{"formula": "amorphous-phase Ga2O3", "case": "Ga atom (bonded to 5 O; 3.79 Å from the defect) at an O vacancy (charge +2; the missing O was bonded to 3 Ga; nearest metals Ga at 2.2 Å, Ga at 2.4 Å, Ga at 2.7 Å, Ga at 3.4 Å and Ga at 3.5 Å)", "xc": "HSE06 on r²SCAN geometries", "remark": "such values missed their lab check; a learned potential made the glass", "quadrupole coupling C_Q of ⁷¹Ga [MHz]": 18.9}
{"formula": "a shorted capacitor of wurtzite Zn0.67Mg0.33O (0001) between N-ended TaN(111) electrodes", "case": "8 cation planes thick, ordered alloy with zigzag chains of the rarer cation, rock-salt TaN strained to fit the film, abrupt single-domain model", "xc": "RPBE on r²SCAN+rVV10 geometries", "remark": "not checked against measurements; an electrode reconstructed; sensitive to the k-mesh; carriers spilled into the film in r2SCAN+rVV10, so barriers and fields reflect a pinned band edge, not the interface", "out-of-plane electric field in the film (negative if it opposes the polarization) [MV/cm]": 2.9}
{"formula": "the reaction BOC(CH3)(CHC(CH3)(O))* → acac* + B* on Ru(10-15)", "case": "acac: acetylacetonate", "xc": "harmonic transition-state theory on r²SCAN+rVV10//rev-vdW-DF2", "remark": "the same calculation in rev-vdW-DF2 missed its lab check on barriers", "log10 of the forward rate constant in s⁻¹ (200 °C)": 4.5, "log10 of the forward rate constant in s⁻¹ (300 °C)": 6.0, "log10 of the forward rate constant in s⁻¹ (400 °C)": 7.0, "log10 of the backward rate constant in s⁻¹ (300 °C, per site at unit coverages)": 5.3}
{"formula": "the gas-phase reaction Si(NHtBu)(OMe)3 → Si(OMe)3 + NHtBu", "xc": "ωB97M(2)//PBE0-D3(BJ)", "remark": "not checked against measurements", "bond dissociation enthalpy at 298 K [kJ/mol]": 464.7}
{"formula": "InP", "case": "iridium-on-indium substitution, μ_tot(q = +1) = 1 μB, μ_tot(q = 0) = 2 μB", "xc": "HSE06", "remark": "the spin is unsure", "transition level above valence band (+1/0) [eV]": 0.70, "transition level below conduction band (+1/0) [eV]": 0.65}
{"formula": "rutile-type TiO2 with 2 substitutional Al on the Ti sublattice and 1 vacancy on the O sublattice per 8-formula-unit cell", "case": "lowest arrangement found, (101) film strained 50% of the way to the lattice of MoO2, space group P1, the ideal rutile cell's axes, single domain at 0 K and fixed strain", "xc": "r²SCAN+rVV10 with PBEsol's Born charges and ε∞", "remark": "this method missed its lab check; the cell is polar, so this may be a frozen ferroelectric's response; r2SCAN+rVV10 missed a lab check of how strain shifts anatase's soft mode; undoped rutile TiO2 comes out much too soft", "polarization induced by 1 MV/cm (normal to the film, in the softer sense) [μC/cm²]": 5.46, "energy density stored at 1 MV/cm (normal to the film, in the softer sense) [J/cm³]": 2.72}
{"formula": "freestanding (111)-oriented ZrO2 thin film 5 cation layers thick, cut from the ferroelectric orthorhombic Pca2_1 phase", "case": "polar axis along c, each face with 4 extra O in peroxide form per 46 Å² surface cell", "xc": "r²SCAN+rVV10", "remark": "not checked against measurements; the k-mesh can miss a band edge", "electron affinity (from the bulk band edge, polarization's positive face) [eV]": 2.97, "electron affinity (from the bulk band edge, polarization's negative face) [eV]": 4.19}
{"formula": "Cu2O(100) with a bridging OH density of 5.6 nm⁻², as a model of the native oxide on Cu", "case": "MoCl5 adsorbed on a full inhibitor layer of bis(dimethylamino)dimethylsilane (bound by SiMe2(NMe2)2 + H* → SiC4H12N* + C2H7N; 1.4 per nm²), less one molecule per cell,, 10 Pa gas pressure, 1.43 nm² cell", "xc": "transition-state theory on r²SCAN+rVV10", "remark": "not checked against measurements; with estimated vibrations", "log10 of the equilibrium fractional coverage by the intact molecule, ignoring reactions (400 °C)": 0.0}
{"formula": "amorphous In-Ga-Zn oxide (In:Ga:Zn = 2:2:1)", "case": "O atom (bonded to 1 In, 1 Ga and 1 Zn; to 2 In, 1 Ga and 1 Zn without the defect; 3.72 Å from the defect) at interstitial H (charge -1; as a hydroxyl; nearest metals Zn at 2.5 Å, Ga at 2.5 Å, In at 2.7 Å, Ga at 2.8 Å and Ga at 2.8 Å)", "xc": "LAK on r²SCAN geometries", "remark": "such values missed their lab check; a learned potential made the glass; metals trap two of the electrons, and in HSE06 such forms are almost never as stable as charge +1", "quadrupole coupling C_Q of ¹⁷O [MHz]": 4.88}
{"formula": "3C-SiC", "sg": "F-43m", "case": "Al on C's site, charge +3, 2 unpaired electrons, Al relaxed off the site, like an interstitial beside a vacancy, no free-carrier scattering, 1e20 defects/cm³, 300 K, relaxation-time approximation", "xc": "r²SCAN + T-matrix and Boltzmann transport", "remark": "this method missed its lab check on dopants that give free carriers; the defect's scattering is probably a little low; leaves out scattering by the defect's spin or reorientation; may not be converged in the phonon mesh", "phonon frequency (below which 50% of the heat is carried) [THz]": 1.9, "phonon mean free path (below which 50% of the heat is carried) [nm]": 3700}
{"formula": "gaseous Mo(CO)4(SMe2)", "case": "name: tetracarbonyl(dimethyl sulfide)molybdenum", "xc": "binary-encounter-Bethe (BEB) theory on Hartree-Fock orbitals with an ωB97M-V threshold", "remark": "not checked against measurements; Hartree-Fock's electronic state may differ from DFT's", "electron-impact ionization rate coefficient (Maxwellian electrons, kT = 2 eV) [m³/s]": 1.3e-15, "electron-impact ionization rate coefficient (Maxwellian electrons, kT = 3 eV) [m³/s]": 7e-15, "electron-impact ionization rate coefficient (Maxwellian electrons, kT = 5 eV) [m³/s]": 3.5e-14, "electron-impact ionization rate coefficient (Maxwellian electrons, kT = 10 eV) [m³/s]": 1.7e-13}
{"formula": "otherwise hydrogen-terminated Ge(110) surface", "case": "band of the antisymmetric Si-H stretch of SiH3 bonded to Ge (2 modes per cell) at the reacting site after the step SiH4(g) → SiH3* + H* (at two bonded surface atoms (bare Ge and bare Ge)), A_cell = 1.4 nm²", "xc": "r²SCAN+rVV10", "remark": "the product may have lower forms", "mean length of the stretching bonds [Å]": 1.483, "Cartesian force constant between the bond's two atoms (along the bond) [eV/Å²]": 16.8}